First-principles data

When the tin-beryllium pair (Sn(Ga)–Be(Ga)) in monoclinic gallium sesquioxide (charge state +1, total spin 1/2, on two Ga sites coordinated by 4 and 6 O atoms at average distances of 1.84 and 2.00 Å respectively, approximate point group Cs) is calculated with r2SCAN on HSE06 geometries, the total beryllium spin population is -0.01 electrons, the total gallium spin population is -0.02 electrons, the total oxygen spin population is 1.03 electrons and the total tin spin population is 0.00 electrons.